Computed values

Task: estimate the r²SCAN ΔSCF on r²SCAN+rVV10 geometries result for a surface O atom (bonded to Si, and to Zr of the adsorbate; 0.8 Å below the adsorbate-free surface's top heavy atom) beside reacted ZrCl4 (split into Cl3Zr (on O) and Cl (on Si)) on dehydrated amorphous SiO<sub>2</sub> surface exposing strained silicon atoms and bearing 1.4 free OH groups per square nanometer (at a coverage of 0.69/nm²) (remark: its lab check passed, but had no case like this; one small patch, and a learned potential made the glass; the surface is metastable, as it has a lower form; other products may be lower).
Answer: core-level O 1s binding energy (from the vacuum level of the adsorbate-free surface, calibrated to one measured line) 537.44 eV, core-level O 1s binding-energy shift (relative to the substrate's own line) -0.73 eV, initial-state part of the O 1s shift (relative to the substrate's own line) 0.06 eV and final-state (screening) part of the O 1s shift (relative to the substrate's own line) -0.79 eV

Task: estimate the HSE06 ΔSCF on r²SCAN+rVV10 geometries result for a surface O atom (bonded to H and 2 Al, and to Hf of the adsorbate; donating 2 H bonds to O; level with the adsorbate-free surface's top heavy atom; one of 3 alike) beside intact adsorbed Hf(OMe)4 on hydroxylated α-Al<sub>2</sub>O<sub>3</sub>(0001) termination with 15.3 μ-OH/nm² (at a coverage of 0.73/nm²) (remark: its lab check passed, but had no case like this).
Answer: core-level O 1s binding energy (from the vacuum level of the adsorbate-free surface, calibrated to one measured line) 535.73 eV and core-level O 1s binding-energy shift (relative to the substrate's own line) 1.57 eV

Q: What does PBEsol ΔSCF on r²SCAN+rVV10 geometries give for a surface O atom (bonded to H and Zn, and to Al of the adsorbate; 1.5 Å below the adsorbate-free surface's top heavy atom) beside reacted AlEt3 (split into C4H10Al (on O) and C2H5 (on Ga)) on a-InGaZnO<sub>4</sub> (6.9 OH/nm²) (at a coverage of 0.86/nm²) (remark: its lab check passed, but had no case like this; one small patch, and a learned potential made the glass; the surface is metastable, as it has a lower form; other products may be lower)?
A: The core-level O 1s binding energy (from the vacuum level of the adsorbate-free surface, calibrated to one measured line) is 536.63 eV and the core-level O 1s binding-energy shift (relative to the substrate's own line) is 1.99 eV.

Task: estimate the r²SCAN ΔSCF on r²SCAN+rVV10 geometries result for a surface O atom (bonded to 2 H and Hf; donating an H bond to Cl, donating an H bond to O; 2.8 Å below the adsorbate-free surface's top heavy atom) beside intact adsorbed TiCl4 on a-HfO<sub>2</sub> (6.7 OH/nm²) (at a coverage of 0.84/nm²) (remark: its lab check passed, but had no case like this; one small patch, and a learned potential made the glass; a bond of the surface opens).
Answer: core-level O 1s binding energy (from the vacuum level of the adsorbate-free surface, calibrated to one measured line) 537.49 eV, core-level O 1s binding-energy shift (relative to the substrate's own line) 3.14 eV, initial-state part of the O 1s shift (relative to the substrate's own line) 1.71 eV and final-state (screening) part of the O 1s shift (relative to the substrate's own line) 1.43 eV

Task: estimate the PBEsol ΔSCF on r²SCAN+rVV10 geometries result for an O atom (bonded to C and V; one of 3 alike) of gaseous triisopropoxooxovanadium (VO(OiPr)3) (isolated molecule) (remark: its lab check passed, but lacked some of these elements).
Answer: core-level O 1s binding energy (from the vacuum level, calibrated to one measured line) 536.93 eV and core-level O 1s binding-energy shift (relative to O bonded to 2 H in gaseous H2O) -2.97 eV

Task: estimate the PBEsol ΔSCF on r²SCAN+rVV10 geometries result for an O atom (in C11H21O2; bonded to H and C; donating an H bond to O) of reacted 2,2,6,6-tetramethyl-3,5-heptanedione (enol) (turned into C11H21O2 (with H from the slab, on Si)) on Si(100)-(2×1), with one H on each dimer atom (coverage 0.42 per nm²) (remark: its lab check passed, but had no case like this; other products may be lower).
Answer: core-level O 1s binding energy (from the vacuum level of the adsorbate-free surface, calibrated to one measured line) 537.24 eV